Simulation summary

Mn_5 cluster on α-cristobalite SiO₂(101) with 4.9 single silanols per nm², most stable structure that is 3D or stands on the surface by r2SCAN+rVV10 (remark: its magnetic state differs between methods) → shortest Mn-Mn bond length in the cluster 2.61 Å, min. distance to a surface oxygen atom 2.22 Å, net Bader charge of the cluster 0.25 e, Hirshfeld-partitioned net spin moment on the supported cluster 22.9 μB, adhesion energy of the cluster to the support, without cluster relaxation energy (positive = attractive) 1.45 eV